At the rev-vdW-DF2 level, the CH₃CH₂C(O)CHCCHC adsorbate on Ru(0001) shows a shortest adsorbate-to-substrate C–Ru bond distance of 1.99 Å, a shortest adsorbate-to-substrate O–Ru bond distance of 2.04 Å, a max. C-C bond length (adsorbate) of 1.52 Å and a C-O bond length of the adsorbed species of 1.31 Å.

At the ωB97M-V//r2SCAN+rVV10 level, the reaction GeH4(g) + H* → GeH3* + H2(g) (exchange with a surface group; the molecule's Ge atom gives one of its own H atoms to the leaving group, and takes the surface's) at a surface Ge atom next to Ge on H-terminated Si(001)-(2×1) (2.36 nm² cell) (remark: not checked against measurements) shows an E_ads of the unreacted molecule (negative = bound) of -0.26 eV, an E(separated products) − E(separated reactants) of -0.39 eV, an energy of reaction from isolated reactants to adsorbed products, before any product desorbs of -0.43 eV and an energy of desorption of the gaseous product of 0.04 eV.

At the ωB97M-V//r2SCAN+rVV10 level, PCl₃ on clean α-Al₂O₃(0001) (coverage 0.73 per nm², reacted: split into P (on O) and 3 × Cl (on Al), 3 P-Cl bonds opened) (remark: not checked against measurements; other products may be lower) shows a reactive chemisorption energy, gas-phase reference (negative = exothermic) of -4.96 eV.

According to r2SCAN+rVV10 on rescaled r2SCAN geometries, one O atom captured by the Sc monovacancy in Al₃Sc (Pm-3m) (O next to 3 Al, including the vacancy's formation, O taken from O2 gas, removed Sc referred to the pure element) (remark: not checked against measurements) has an energy of solution ΔE_sol (ZPE not included) of -0.83 eV and a solution energy including r2SCAN zero-point energy of -0.80 eV.

According to ωB97X-D3(BJ), gaseous InMe2(OiPr) (name: isopropoxodimethylindium) has a Hirshfeld atomic charge of In of 0.64 e, a Hirshfeld charge per methyl ligand of -0.16 e and a Hirshfeld charge of the isopropoxy group of -0.33 e.

According to GGA-PBEsol, Mg in the Σ = 5 (310) symmetric tilt boundary of fcc Cu, tilt axis [001] (1.24 solute atoms per nm²) (remark: the same calculation in r2SCAN missed its lab check) has a lowest segregation energy E_seg,min with respect to the most stable solute site in bulk Cu (negative if bound) of -0.96 eV.

At the HISS level, Pd on Ga's site in wurtzite GaN (P63mc) (net spin 2 μB at charge -1 and 1 μB at charge -2) (remark: this method missed its lab check) shows a double acceptor level (−1/−2) above Ev of 3.30 eV and a double acceptor level (−1/−2) below Ec of 0.76 eV.

At the a collision-limit estimate on CCSD(T)//PBE0-D3(BJ) level, the gas-phase reaction Si(nPr)F3 → SiF3 + nPr (remark: not checked against measurements) shows an upper-bound log10 k(p→∞) at 200 °C, with k in s⁻¹ of -25.5, an upper-bound log10 k(p→∞) at 300 °C, with k in s⁻¹ of -17.6 and an upper-bound log10 k(p→∞) at 400 °C, with k in s⁻¹ of -12.0.